Computed values

Ba2Ni2Sb2N in C2/m; r2SCAN; n(Ba 5p) per atom summed over filled states: 6.0; occupied Ba 5p band center relative to the Fermi level: -13.67 eV; n(Ni 3d) per atom summed over filled states: 8.7; occupied Ni 3d band center relative to the Fermi level: -2.32 eV; n(Sb 5s) per atom summed over filled states: 1.8; occupied Sb 5s band center relative to the Fermi level: -9.60 eV
barium palladium zinc antimonide (Ba2Pd3ZnSb4) in P-4m2, No. 115; r2SCAN+rVV10; n(Ba 5p) per atom summed over filled states: 6.0; occupied Ba 5p band center relative to the Fermi level: -13.55 eV; n(Pd 4d) per atom summed over filled states: 9.4; occupied Pd 4d band center relative to the Fermi level: -3.16 eV; n(Zn 3d) per atom summed over filled states: 10; occupied Zn 3d band center relative to the Fermi level: -7.71 eV
intermetallic Ti4VZn5 in Pmmm, No. 47; r2SCAN; n(Ti 3d) per atom summed over filled states: 3.2; occupied Ti 3d band center relative to the Fermi level: -1.44 eV; n(V 3d) per atom summed over filled states: 4.1; occupied V 3d band center relative to the Fermi level: -1.50 eV; n(Zn 3d) per atom summed over filled states: 9.9; occupied Zn 3d band center relative to the Fermi level: -7.22 eV
C8H4O8Pb2 in P-1; r2SCAN+rVV10; n(Pb 6s) per atom summed over filled states: 1.9; centre of gravity of the occupied Pb 6s states with respect to the top of the valence band: -5.19 eV; n(Pb 6p) per atom summed over filled states: 0.9; centre of gravity of the occupied Pb 6p states with respect to the top of the valence band: -3.70 eV; n(H 1s) per atom summed over filled states: 0.7; centre of gravity of the occupied H 1s states with respect to the top of the valence band: -5.29 eV
dysprosium platinum boride (DyPt3B) in P4mm, No. 99; r2SCAN; n(Dy 5d) per atom summed over filled states: 2.0; occupied Dy 5d band center relative to the Fermi level: -3.76 eV; n(Pt 5d) per atom summed over filled states: 8.9; occupied Pt 5d band center relative to the Fermi level: -3.88 eV; n(B 2p) per atom summed over filled states: 2.6; occupied B 2p band center relative to the Fermi level: -4.83 eV
Zr3Ti2In3 in P63/mcm; r2SCAN; n(Zr 4d) per atom summed over filled states: 3.0; occupied Zr 4d band center relative to the Fermi level: -1.23 eV; n(Ti 3d) per atom summed over filled states: 2.8; occupied Ti 3d band center relative to the Fermi level: -1.08 eV; n(In 5s) per atom summed over filled states: 1.1; occupied In 5s band center relative to the Fermi level: -5.79 eV
C2H8N6O2 in Pna21, No. 33; r2SCAN+rVV10; n(C 2p) per atom summed over filled states: 1.6; centre of gravity of the occupied C 2p states with respect to the top of the valence band: -6.17 eV; n(H 1s) per atom summed over filled states: 0.5; centre of gravity of the occupied H 1s states with respect to the top of the valence band: -6.98 eV; n(O 2p) per atom summed over filled states: 4.7; centre of gravity of the occupied O 2p states with respect to the top of the valence band: -2.90 eV
strontium scandium vanadium oxide (Sr4ScV3O12) in I4/mmm, No. 139; r2SCAN+U; n(Sc 3d) per atom summed over filled states: 1.3; centre of gravity of the occupied Sc 3d states with respect to the top of the valence band: -4.22 eV; n(V 3d) per atom summed over filled states: 2.9; centre of gravity of the occupied V 3d states with respect to the top of the valence band: -4.29 eV; n(O 2p) per atom summed over filled states: 5.0; centre of gravity of the occupied O 2p states with respect to the top of the valence band: -3.54 eV
rubidium silver hafnium fluoride (RbAg2HfF8) in C2/m, No. 12; r2SCAN; n(F 2p) per atom summed over filled states: 5.6; centre of gravity of the occupied F 2p states with respect to the top of the valence band: -3.87 eV
Rb2AlNp3O12 in C2/m; r2SCAN+U; n(Np 5f) per atom summed over filled states: 3.5; centre of gravity of the occupied Np 5f states with respect to the top of the valence band: -1.70 eV; n(O 2p) per atom summed over filled states: 4.6; centre of gravity of the occupied O 2p states with respect to the top of the valence band: -2.25 eV
C10H8O4N6 in P-1, No. 2; r2SCAN+rVV10; n(C 2p) per atom summed over filled states: 2.5; centre of gravity of the occupied C 2p states with respect to the top of the valence band: -5.64 eV; n(H 1s) per atom summed over filled states: 0.7; centre of gravity of the occupied H 1s states with respect to the top of the valence band: -5.59 eV; n(O 2p) per atom summed over filled states: 4.5; centre of gravity of the occupied O 2p states with respect to the top of the valence band: -4.56 eV
intermetallic RhIrAl2 in P4/mmm, No. 123; r2SCAN; n(Rh 4d) per atom summed over filled states: 8.5; occupied Rh 4d band center relative to the Fermi level: -3.69 eV; n(Ir 5d) per atom summed over filled states: 8.2; occupied Ir 5d band center relative to the Fermi level: -4.09 eV; n(Al 3p) per atom summed over filled states: 2.1; occupied Al 3p band center relative to the Fermi level: -5.31 eV
lanthanum aluminum germanide (La5AlGe2) in I4/mcm, No. 140; r2SCAN; n(Ge 4s) per atom summed over filled states: 1.3; occupied Ge 4s band center relative to the Fermi level: -8.04 eV; n(Ge 4p) per atom summed over filled states: 2.8; occupied Ge 4p band center relative to the Fermi level: -1.99 eV
intermetallic PdAu14Ga in Amm2, No. 38; r2SCAN; n(Ga 4p) per atom summed over filled states: 2.3; occupied Ga 4p band center relative to the Fermi level: -4.43 eV
intermetallic YPd4Zn3 in R-3m, No. 166; r2SCAN; n(Y 4d) per atom summed over filled states: 2.1; occupied Y 4d band center relative to the Fermi level: -2.84 eV; n(Pd 4d) per atom summed over filled states: 9.5; occupied Pd 4d band center relative to the Fermi level: -3.29 eV; n(Zn 3d) per atom summed over filled states: 10; occupied Zn 3d band center relative to the Fermi level: -7.41 eV
intermetallic BaLa2Mg9 in R-3m, No. 166; r2SCAN; n(Ba 5p) per atom summed over filled states: 6.0; occupied Ba 5p band center relative to the Fermi level: -13.92 eV; n(La 5d) per atom summed over filled states: 2.8; occupied La 5d band center relative to the Fermi level: -1.07 eV; n(La 4f) per atom summed over filled states: 0.1; occupied La 4f band center relative to the Fermi level: -0.60 eV
intermetallic Au3GaBi2 in Imm2, No. 44; r2SCAN; n(Bi 6s) per atom summed over filled states: 1.9; occupied Bi 6s band center relative to the Fermi level: -10.92 eV; n(Bi 6p) per atom summed over filled states: 3.1; occupied Bi 6p band center relative to the Fermi level: -3.36 eV
C16H24Cl4CuN2 in C2, No. 5; r2SCAN+rVV10; n(N 2p) per atom summed over filled states: 3.9; centre of gravity of the occupied N 2p states with respect to the top of the valence band: -7.80 eV; n(H 1s) per atom summed over filled states: 0.6; centre of gravity of the occupied H 1s states with respect to the top of the valence band: -5.91 eV; n(Cu 3d) per atom summed over filled states: 9.4; centre of gravity of the occupied Cu 3d states with respect to the top of the valence band: -2.01 eV
LaY2Ag2Al7 in R-3m; r2SCAN; n(Ag 4d) per atom summed over filled states: 9.7; occupied Ag 4d band center relative to the Fermi level: -5.76 eV; n(Al 3p) per atom summed over filled states: 2.3; occupied Al 3p band center relative to the Fermi level: -3.12 eV
intermetallic Ti6Mo5Ni in Cmmm, No. 65; r2SCAN; n(Ti 3d) per atom summed over filled states: 2.9; occupied Ti 3d band center relative to the Fermi level: -1.53 eV; n(Mo 4d) per atom summed over filled states: 5.5; occupied Mo 4d band center relative to the Fermi level: -1.74 eV; n(Ni 3d) per atom summed over filled states: 8.8; occupied Ni 3d band center relative to the Fermi level: -2.17 eV
Ti3TaC2As2 in P3m1; r2SCAN; n(Ti 3d) per atom summed over filled states: 2.8; occupied Ti 3d band center relative to the Fermi level: -2.57 eV; n(Ta 5d) per atom summed over filled states: 3.9; n(C 2p) per atom summed over filled states: 3.4; occupied C 2p band center relative to the Fermi level: -3.65 eV; n(As 4s) per atom summed over filled states: 1.6
copper indium fluoride (Cu2InF8) in I422, No. 97; r2SCAN; n(F 2p) per atom summed over filled states: 5.6; occupied F 2p band center relative to the Fermi level: -3.48 eV
cesium lead ytterbium chloride (Cs2PbYbCl6) in Fm-3m, No. 225; r2SCAN+rVV10; n(Yb 5d) per atom summed over filled states: 1.1; centre of gravity of the occupied Yb 5d states with respect to the top of the valence band: -6.06 eV; n(Yb 4f) per atom summed over filled states: 13.9; centre of gravity of the occupied Yb 4f states with respect to the top of the valence band: -0.03 eV; n(Cl 3p) per atom summed over filled states: 5.5; centre of gravity of the occupied Cl 3p states with respect to the top of the valence band: -5.66 eV
Cu4Ge3SiO12 in Pmm2, No. 25; r2SCAN+U+rVV10; n(Cu 3d) per atom summed over filled states: 9.2; centre of gravity of the occupied Cu 3d states with respect to the top of the valence band: -3.14 eV; n(Ge 4s) per atom summed over filled states: 0.5; centre of gravity of the occupied Ge 4s states with respect to the top of the valence band: -8.07 eV; n(Ge 4p) per atom summed over filled states: 1.0; centre of gravity of the occupied Ge 4p states with respect to the top of the valence band: -5.01 eV
RbTlSiSeS2 in C2/m, No. 12; r2SCAN+rVV10; n(Se 4p) per atom summed over filled states: 4.7; centre of gravity of the occupied Se 4p states with respect to the top of the valence band: -1.69 eV; n(S 3p) per atom summed over filled states: 4.7; centre of gravity of the occupied S 3p states with respect to the top of the valence band: -2.53 eV
iron aluminum boride (FeAlB) in Pmma, No. 51; r2SCAN; n(Fe 3d) per atom summed over filled states: 7.0; occupied Fe 3d band center relative to the Fermi level: -2.28 eV; n(Al 3p) per atom summed over filled states: 2.0; occupied Al 3p band center relative to the Fermi level: -5.50 eV; n(B 2p) per atom summed over filled states: 2.7; occupied B 2p band center relative to the Fermi level: -4.70 eV
sodium ytterbium sulfide (NaYbS2) in R-3m, No. 166; r2SCAN; n(Yb 5d) per atom summed over filled states: 2.0; n(Yb 4f) per atom summed over filled states: 13.2; occupied Yb 4f band center relative to the Fermi level: -1.74 eV; n(S 3p) per atom summed over filled states: 4.8; occupied S 3p band center relative to the Fermi level: -1.79 eV
indium vanadium oxide (InVO4) in I41/amd, No. 141; r2SCAN; n(In 5s) per atom summed over filled states: 0.5; centre of gravity of the occupied In 5s states with respect to the top of the valence band: -5.31 eV; n(In 5p) per atom summed over filled states: 0.6; centre of gravity of the occupied In 5p states with respect to the top of the valence band: -3.60 eV; n(V 3d) per atom summed over filled states: 2.9; centre of gravity of the occupied V 3d states with respect to the top of the valence band: -3.14 eV
intermetallic Ni2IrPd in P4/mmm, No. 123; r2SCAN; n(Ni 3d) per atom summed over filled states: 8.7; occupied Ni 3d band center relative to the Fermi level: -2.17 eV; n(Ir 5d) per atom summed over filled states: 8.0; occupied Ir 5d band center relative to the Fermi level: -3.73 eV; n(Pd 4d) per atom summed over filled states: 9.3; occupied Pd 4d band center relative to the Fermi level: -3.23 eV
C15H11BF2N2 in C2/c; r2SCAN+rVV10; n(C 2p) per atom summed over filled states: 2.8; centre of gravity of the occupied C 2p states with respect to the top of the valence band: -4.82 eV; n(H 1s) per atom summed over filled states: 0.7; centre of gravity of the occupied H 1s states with respect to the top of the valence band: -6.24 eV; n(B 2p) per atom summed over filled states: 1.1; centre of gravity of the occupied B 2p states with respect to the top of the valence band: -6.79 eV
LiLa2Rh4P3 in P-4m2; r2SCAN; n(P 3p) per atom summed over filled states: 3.6; occupied P 3p band center relative to the Fermi level: -4.49 eV
barium telluride (BaTe5) in Cmmm, No. 65; r2SCAN+rVV10; n(Ba 5p) per atom summed over filled states: 6.0; occupied Ba 5p band center relative to the Fermi level: -14.08 eV; n(Te 5s) per atom summed over filled states: 1.9; occupied Te 5s band center relative to the Fermi level: -11.42 eV; n(Te 5p) per atom summed over filled states: 4.3; occupied Te 5p band center relative to the Fermi level: -3.10 eV